Calculated properties

[r2SCAN meta-GGA] orthorhombic ordered RbAuSe0.5Te0.25S0.25 (Imm2): calculated band gap = 2.13 eV
[HSE12s] trigonal SrLaPt2Sb2 (P-3m1): volume = 26.3 Å³ per atom
[r2SCAN meta-GGA] trigonal SrSnV2O8 (P-3m1): lowest optical phonon at the zone centre (negative if imaginary) = -44.72 cm⁻¹, mean electronic relative permittivity = 3.434, long-wavelength refractive index (mean over directions) = 1.853, birefringence (extraordinary less ordinary index) = -0.064
[r2SCAN meta-GGA] monoclinic ordered YSn0.25Ge0.75 (Cm): mean distance from Sn to its 9 nearest neighbours = 3.036 Å, mean distance from Ge to its 9 nearest neighbours = 3.016 Å
[PET-OMAD-S (machine-learned potential)] trigonal W2CuCS2 (P3m1): lowest optical phonon at the zone centre (negative if imaginary) = 86.40 cm⁻¹
[HSE06 hybrid DFT] rhombohedral PdNiO2 (R-3m) (remark: without LO-TO splitting): highest zone-center phonon frequency = 644 cm⁻¹
[HSE06 hybrid DFT] monoclinic Ba4Mg2BiAsSb2 (Pm): formation energy = -1.05 eV per atom
[SevenNet-l3i5 (machine-learned potential)] tetragonal Rb5NaO2Te (P4/mmm): shear modulus (Hill average) = 7.50 GPa, Young's modulus (Hill average) = 19.50 GPa, elastic constant C11 = 29.16 GPa, elastic constant C12 = 8.21 GPa, elastic constant C13 = 11.37 GPa, elastic constant C33 = 26.53 GPa
[vdW-DF-cx+U] Ba2LaRuO6 (R-3) (remark: not the ground state): net magnetic moment = 0.30 μB per atom
[r2SCAN meta-GGA] Na2PbGeSe4 (Cm): mean distance from Se to its nearest neighbour = 2.376 Å
[DFT (PBEsol)] tetragonal CaPdNiP2 (I-4m2), +2.4% uniaxial strain along [001]: density of states within about 0.2 eV of the Fermi level = 0.452 states/eV per atom, energy relative to the unstrained cell = 4.584 meV/atom, uniaxial stress, positive in tension = 3.872 GPa
[r2SCAN meta-GGA] Ti2CSi (Pmc21) (remark: doubtful): resistivity at 300 K = 30.8 μΩ cm
[r2SCAN meta-GGA] double perovskite NaLa2TaO6, -2.4% biaxial strain in the (010) plane, other dimensions held: mean distance to the nearest neighbour = 2.078 Å, shortest distance from Na to its first shell of neighbours = 2.232 Å, longest distance from Na to its first shell of neighbours = 2.304 Å
[DFT (PBEsol)] orthorhombic TaVPt6 (Cmmm), +1.6% biaxial strain in the (001) plane: volume = 15.2 Å³ per atom
[PET-MAD-S 1.6 (machine-learned potential)] tetragonal ordered Mg0.5Cd0.5O (I-42d): shear modulus (Hill average) = 30.38 GPa, Young's modulus (Hill average) = 83.68 GPa, energy relative to the R-3m structure = 68.93 meV/atom, Poisson's ratio (Hill average) = 0.377, longitudinal speed of sound in a polycrystal = 5.516 km/s, transverse speed of sound in a polycrystal = 2.449 km/s
[HISS+SOC] trigonal ordered CdS0.25Se0.75 (P3m1): calculated band gap = 1.86 eV
[HSEsol] orthorhombic TaW3Mo4 (Pmm2): density of states within about 0.2 eV of the Fermi level = 0.382 states/eV per atom
[r2SCAN meta-GGA] rhombohedral CsLi2RhCl6 (R-3), at 6 GPa: volume = 22.4 Å³ per atom
[HSE06 hybrid DFT] Sr2AuO2Cl (R-3m): calculated smallest direct gap = 3.902 eV
[DFT-LDA] ZnTl2Se4 (I-42m): lowest optical phonon at the zone centre (negative if imaginary) = 49.38 cm⁻¹
[r2SCAN meta-GGA] monoclinic RaS2 (C2/c), +1.6% biaxial strain in the (001) plane: volume = 32.7 Å³ per atom
[r2SCAN meta-GGA] hexagonal Y3NiZn2Al3 (P-62m): lattice constant a = 6.986 Å, lattice constant c = 4.153 Å, density = 5.082 g/cm³, mean distance to the nearest neighbour = 2.717 Å
[r2SCAN+rVV10] 2H-WTe2 (P63/mmc): calculated band gap = 0.97 eV [experiment: WTe2 (1T'): band gap 0.06 eV (monolayer, film, epitaxial, approximate, spin-orbit gap, STS and ARPES)]
[vdW-DF3-opt2] tetragonal Rb2CdF2Cl2 (I4/mmm), at 6 GPa: calculated smallest direct gap = 4.190 eV
[r2SCAN meta-GGA] orthorhombic Pb2BeS3 (Immm): volume = 21.8 Å³ per atom
[DFT (PBEsol)] rhombohedral ordered In0.75Ga0.25P (R-3m): volume = 19.3 Å³ per atom
[r2SCAN meta-GGA] tetragonal ZrNbCN (P4/mmm): elastic Debye temperature = 714.7 K
[HSE06 hybrid DFT] tetragonal Na2MnSnTe4 (P-4) (remark: doubtful: it relaxed to a cell whose proportions differ from the given one's by over 8%): formation energy = -0.68 eV per atom
[DFT (PBEsol)] CoPtNi2GeSi (P4mm): volume = 12.2 Å³ per atom
[HSE06 hybrid DFT] InAl3As2Sb2 (R3m), at 3 GPa: calculated band gap = 1.28 eV
[GFN1-xTB (tight binding)] monoclinic ordered AlP0.4Sb0.2As0.4 (C2): volume = 22.0 Å³ per atom
[HSE06+D3(BJ)] monoclinic ordered In0.25Ga0.75Te0.25Se0.5S0.25 (Cm): hole mass (harmonic mean over directions) = 0.321 m_e, shear modulus (Hill average) = 20.21 GPa, Young's modulus (Hill average) = 50.50 GPa, highest zone-centre vibration of the computed cell = 318.5 cm⁻¹, energy of mixing from In4TeSe2S and Ga4TeSe2S in the Cm structure = 9.674 meV/atom, Poisson's ratio (Hill average) = 0.250